First-principles data

crystal, space group, case, method, remark, result
o-Hf0.5Zr0.5O2(100)/a-SiO2 heterostructure, -, Zr atom (bonded to 6 O at 2.02 to 2.33 Å; 2.3 Å from the defect's centre; 1.5 Å into the orthorhombic Hf0.5Zr0.5O2 from the interface) at an O vacancy (charge 0; 0.4 Å into the orthorhombic Hf0.5Zr0.5O2 from the interface) in a stack, HSE06 ΔSCF, atoms' shifts narrowly missed their lab check; one small model of the interface; the alloy is an ordered stand-in, Zr 3d CLS vs. the same atom with the defect absent -0.19 eV
monoclinic ZrO2, P2_1/c, "Ta replacing Zr adjacent to an interstitial H atom (Ta_Zr–H_i), charge 0, atom: Zr with 7 O at 2.05 to 2.31 Å and 1 H at 2.34 Å, 2.3 Å from the defect", PBEsol ΔSCF on r2SCAN geometries, "such values missed their lab check, which had only other elements", Zr 3d BE shift vs. pristine crystal 0.01 eV